First-principles data

compound	space group	theory	K_0 [GPa]
monoclinic ordered InTe0.125S0.125Se0.75	Cm, no. 8	PET-OMAD-S+D3(BJ) (machine-learned potential)	34